Calculated properties

Ga4AsP3 (P-43m) / hybrid DFT (HSE06) (remark: doubtful: it includes the strain energy of another functional's geometry) / energy of mixing from GaP and GaAs in the F-43m structure: 5.886 meV/atom